* P-4m2 InAlP₂ with 6.8×10²⁰ C atoms/cm³ occupying 6.25% of the In positions, ordered alloy, periodic array of neutral dopants, at the undoped r2SCAN lattice, site symmetry m, no spin-orbit coupling: DFT-r2SCAN (remark: not checked against measurements; another form is close in energy, and other methods may prefer it) shift due to doping of the lowest-lying minority-spin state of the split conduction band minimum (CBM) -0.497 eV, spectral weight w of the lowest-lying sublevel of the minority-spin conduction-band edge 11 %, shift of the second-lowest minority-spin CBM-derived level upon doping 0.049 eV, spectral weight of the second-lowest-energy component of the split conduction band minimum in the minority-spin channel 52 %, minority-spin doping-induced shift of the third-lowest split conduction band edge level 0.220 eV, minority-spin weight of the third-lowest level split from the CBM 17 %
* Pb-doped InAs (F-43m, 6.25% of In sites substituted, 1.1×10²¹ cm⁻³), periodic array of neutral dopants, at the undoped r2SCAN+rVV10 lattice, no spin-orbit coupling: TASK on r²SCAN geometries (remark: not checked against measurements; its carriers are neither clearly free nor bound; the conduction band edge is ill-defined) change in energy on doping of the lowest component of the split majority-spin conduction band edge -0.430 eV, spectral weight of the lowest majority-spin level of the split conduction band minimum 77 %, 2nd-lowest majority-spin CBM sublevel shift (doped minus undoped) 0.807 eV, spectral weight of the second-lowest CBM-derived level (majority spin) 22 %
* hexagonal 2H-MoTe₂ (P63/mmc) with Te sites 2.08% occupied by O (5.4×10²⁰ dopants/cm³), bulk layered crystal, periodic array of neutral dopants, at the undoped r2SCAN+rVV10 lattice, no spin-orbit coupling: r²SCAN on r²SCAN+rVV10 geometries (remark: not checked against measurements) shift of the lowest split CBM level upon doping 0.016 eV, unfolded spectral weight of the lowest component of the split conduction band minimum 60 %, shift of the second-lowest split CBM level upon doping 0.090 eV, unfolding weight of the second CBM sublevel in order of increasing energy 32 %
* hexagonal 2H-MoS₂ (P63/mmc) with S sites 1% occupied by I (3.7×10²⁰ dopants/cm³), bulk layered crystal, periodic array of neutral dopants, at the undoped r2SCAN+rVV10 lattice, no spin-orbit coupling: TASK on r²SCAN+rVV10 geometries (remark: not checked against measurements; its carriers are neither clearly free nor bound; the conduction band edge is ill-defined) change in energy on doping of the lowest component of the split majority-spin conduction band edge -0.218 eV, spectral weight of the lowest majority-spin level of the split conduction band minimum 28 %, 2nd-lowest majority-spin CBM sublevel shift (doped minus undoped) 0.004 eV, spectral weight of the second-lowest CBM-derived level (majority spin) 59 %, shift on doping of the third-lowest level of the split conduction band edge (majority spin) 0.149 eV, majority-spin spectral weight of the third-lowest level of the split bottom of the conduction band 10 %